Computed values

HSE06 predicts that Cr at the Zr position (Cr<sub>Zr</sub>) in ordered Hf<sub>0.5</sub>Zr<sub>0.5</sub>O<sub>2</sub> (space group P2<sub>1</sub>, #4) (chemically ordered alloy) (remark: this charge state isn't settled) has a distance from the Cr atom to its nearest neighbour, O (charge +2) of 1.59 Å, a displacement of the Cr atom from the lattice site (charge +2) of 0.24 Å, a distance from the Cr atom to its nearest neighbour, O (charge +1) of 1.60 Å, a displacement of the Cr atom from the lattice site (charge +1) of 0.33 Å, a distance from the Cr atom to its nearest neighbour, O (charge 0) of 1.79 Å and a displacement of the Cr atom from the lattice site (charge 0) of 0.26 Å.
DD-RSH-CAM gives Cr at the Ti position (Cr<sub>Ti</sub>) in tetragonal perovskite barium titanate (remark: the perfect host is probably unstable at 0 K) a distance from the Cr atom to its nearest neighbour, O (charge -1) of 1.96 Å and a displacement of the Cr atom from the lattice site (charge -1) of 0.08 Å.